DFT results

According to r2SCAN, Ga_Nb (next to 3 S and 3 Se) in trigonal ordered NbSnS3.5Se0.5 (space group P3m1, #156) (1/6 substitution) (remark: doubtful: it includes the strain energy of another functional's geometry) has a substitution energy of 1.89 eV.
At the HSE06 level, Ru_Ta in rhombohedral Ba2BiTaO6 (1/4 substitution) (remark: doubtful: it includes the strain energy of another functional's geometry) shows a substitution energy of 7.30 eV.